CoPtNi in #44 | vdW-DF-cx | density of states within about 0.2 eV of the Fermi energy: 0.998 states/eV per atom | average Fermi velocity: 3.105 10⁵ m/s | near-EF spin polarization: -62.86 % | largest single-site spin moment (m_max): 1.804 μB
orthorhombic WTe2, atomically thin sheet, 2-layer | DFT (r2SCAN) | density of states within about 0.2 eV of the Fermi energy: 0.154 states/eV per atom
(001)-oriented Ta2NbGe6 surface in #21, 6.8 Å thick film | DFT (PBEsol) | density of states within about 0.2 eV of the Fermi energy: 0.953 states/eV per atom
ordered Ga0.25Al0.75, (100)-oriented slab, thickness ≈ 13 Å, indexed as {211} in the underlying cubic cell, In substituted for the outermost Ga | vdW-DF-cx | density of states within about 0.2 eV of the Fermi energy: 0.423 states/eV per atom
rock-salt HfN in Fm-3m | DFT (r2SCAN) | density of states within about 0.2 eV of the Fermi energy: 0.302 states/eV per atom | average Fermi velocity: 11.02 10⁵ m/s
(010)-oriented TiGeSi surface in #44, 8.7 Å thick film | DFT (r2SCAN) | density of states within about 0.2 eV of the Fermi energy: 0.391 states/eV per atom
HfZrAs2Br2 in P2/m, sheet, 1 layer | PBE+D3(BJ) | density of states within about 0.2 eV of the Fermi energy: 0.223 states/eV per atom
Sn2CGe in #156 | SCAN | density of states within about 0.2 eV of the Fermi energy: 0.200 states/eV per atom | average Fermi velocity: 3.963 10⁵ m/s
(101)-oriented Ta2Si surface in #140, 9.8 Å thick film | DFT (LDA) | density of states within about 0.2 eV of the Fermi energy: 0.844 states/eV per atom
(100)-oriented TiVO4 surface in #119, 7.5 Å thick film | DFT (PBE) | density of states within about 0.2 eV of the Fermi energy: 0.330 states/eV per atom | near-EF spin polarization: 78.20 % | largest single-site spin moment (m_max): 0.798 μB
(10-10)-oriented NiMoP2 surface in #194, 11.6 Å thick film | DFT (PBE) | density of states within about 0.2 eV of the Fermi energy: 0.455 states/eV per atom
ordered Zr0.5Ti0.5Si in #31 | DFT (PBE) | density of states within about 0.2 eV of the Fermi energy: 0.299 states/eV per atom | Hill shear modulus: 94.92 GPa | aggregate Young's modulus Y (VRH): 233.3 GPa